Computed values

compound  space group  case  functional  remark  result
clean ruthenium (0001) versus OH-terminated amorphous HfO2 (6.7 OH/nm²)  -  initial uptake of HfCl4 after the inhibitor butanal (100 Pa; a layer with a one-molecule gap in each cell wherever it stays), precursor at 10 Pa  transition-state theory on optB88-vdW//r2SCAN+rVV10 (no better than guessing on published processes)  r2SCAN+rVV10 missed its lab check on sticking probabilities; first steps on ideal surfaces, not a film's selectivity; one patch of a glass that a learned potential made; this approach missed its lab check on selectivity; uptake on HfO2 is rough; uptake on Ru(0001) may be too high  orders of magnitude by which uptake on Ru(0001) is faster than on HfO2 at 150 °C 0.0; orders of magnitude by which uptake on Ru(0001) is faster than on HfO2 at 250 °C 0.0; orders of magnitude by which uptake on Ru(0001) is faster than on HfO2 at 350 °C 0.0
monoclinic HfO2 of space group P21/c doped with La at a 6.25% cation-site fraction and F at a 3.12% anion-site fraction  -  stress-free, one quasi-random Hf30La2O62F2 cell  HSE06 on r2SCAN+rVV10 geometries  not checked against measurements  highest occupied electronic level measured from that of the polar Pca2_1 structure, with energies lined up at the anions 0.01 eV; conduction-band-minimum shift from the polar Pca21 phase's value, anion-aligned -0.25 eV
single chromium adatom on suspended monolayer InSe without defects  -  where it lands, in a periodic sheet of 64 atoms  HSE06+rVV10 on r2SCAN+rVV10 geometries  -  absolute HOMO level on the vacuum scale, atom side -5.37 eV; LUMO energy relative to the vacuum level on the atom's side -4.03 eV
InGaZnO4 (amorphous, 6.9 surface OH per nm²)  -  Cl atom (bonded to Si; accepting 2 H bonds from O; one of 2 alike) of intact adsorbed Si2Cl6, coverage 0.86 per nm²  PBEsol ΔSCF on r2SCAN+rVV10 geometries  its lab check passed, but had no case like this; one small patch, and a learned potential made the glass; the surface is metastable, as it has a lower form; at best metastable, as a reacted form is lower; a bond of the surface opens  BE(Cl 2p3/2) relative to E_vac of the surface prior to adsorption (single-line experimental calibration) 203.38 eV
HfO2 + 6.25 at.% Y + 6.25 at.% Nb (cation basis), orthorhombic Pbca, antipolar  -  stress-free, one quasi-random Hf28Y2Nb2O64 cell  r2SCAN+rVV10  -  effective coordination number (ECN) of Y 6.8; mean interatomic distance from Y to its bonded neighbors 2.259 Å; effective coordination number (ECN) of Hf 6.8; mean interatomic distance from Hf to its bonded neighbors 2.134 Å; effective coordination number (ECN) of Nb 6.7; mean interatomic distance from Nb to its bonded neighbors 2.053 Å
2H-tungsten disulfide  P6_3/mmc  Na_i defect  DD-RSH-CAM + a hydrogenic model with r2SCAN's band mass  a lower state may be missing; this method missed its lab check  (1+/0) thermodynamic transition level above the valence band edge 1.54 eV; (1+/0) thermodynamic transition level below the conduction band edge 0.08 eV
Zn–Xe pair (neutral atoms, isolated)  -  lowest electronic state found, head-on collision, by centre-of-mass energy  scalar-relativistic r2SCAN  not checked against measurements  minimum internuclear distance at a collision energy of 1000 eV 0.648 Å; minimum internuclear distance at a collision energy of 3000 eV 0.4618 Å
beta-Si3N4  P63/m  vacancy of N, charge -2, spin 1/2, on the N site with 3 Si at a mean 1.74 Å, about Cs symmetry, nucleus: Si with 3 N at 1.79 to 1.82 Å and 1 Si at 2.47 Å, 2.47 Å from the atom with the most spin, mean of 2 alike  DD-PBE0 on HSE06 geometries  -  net spin within the atom's Voronoi cell 0.187 electrons